{"compound": "V9Au2Al", "space_group": "Pmmm", "method": "r²SCAN", "V 3d partial density of states at the Fermi level per eV per V atom": 1.12, "Au 5d partial density of states at the Fermi level per eV per Au atom": 0.18, "Al 3p partial density of states at the Fermi level per eV per Al atom": 0.22}
{"compound": "MgIr4", "space_group": "I4/m", "method": "r²SCAN", "Ir 5d partial density of states at the Fermi level per eV per Ir atom": 0.64}
{"compound": "Ti4PN2S", "space_group": "P-6m2", "method": "r²SCAN", "Ti 3d partial density of states at the Fermi level per eV per Ti atom": 0.70, "P 3p partial density of states at the Fermi level per eV per P atom": 0.12, "N 2p partial density of states at the Fermi level per eV per N atom": 0.054, "S 3p partial density of states at the Fermi level per eV per S atom": 0.081}
{"compound": "Ba7Al(BO3)6", "space_group": "R-3", "method": "r²SCAN", "Ba 5d partial density of states at the Fermi level per eV per Ba atom": 0.048, "Al 3p partial density of states at the Fermi level per eV per Al atom": 0.007, "B 2p partial density of states at the Fermi level per eV per B atom": 0.004, "O 2p partial density of states at the Fermi level per eV per O atom": 0.62}
{"compound": "HfZrNi", "space_group": "Ima2", "method": "r²SCAN", "Hf 5d partial density of states at the Fermi level per eV per Hf atom": 0.89, "Zr 4d partial density of states at the Fermi level per eV per Zr atom": 0.90, "Ni 3d partial density of states at the Fermi level per eV per Ni atom": 0.34}
{"compound": "SrLa4Te5", "space_group": "I4/mmm", "method": "r2SCAN+rVV10", "Sr 4d partial density of states at the Fermi level per eV per Sr atom": 0.28, "La 5d partial density of states at the Fermi level per eV per La atom": 1.02, "La 4f partial density of states at the Fermi level per eV per La atom": 0.24, "Te 5s partial density of states at the Fermi level per eV per Te atom": 0.003, "Te 5p partial density of states at the Fermi level per eV per Te atom": 0.069}
{"compound": "Sc2Pd2Ge", "space_group": "C2/c", "method": "r²SCAN", "Sc 3d partial density of states at the Fermi level per eV per Sc atom": 0.60, "Pd 4d partial density of states at the Fermi level per eV per Pd atom": 0.12, "Ge 4s partial density of states at the Fermi level per eV per Ge atom": 0.013, "Ge 4p partial density of states at the Fermi level per eV per Ge atom": 0.28}
{"compound": "Mg3HfZn4", "space_group": "I4/mmm", "method": "r²SCAN", "Hf 5d partial density of states at the Fermi level per eV per Hf atom": 1.15, "Zn 3d partial density of states at the Fermi level per eV per Zn atom": 0.010}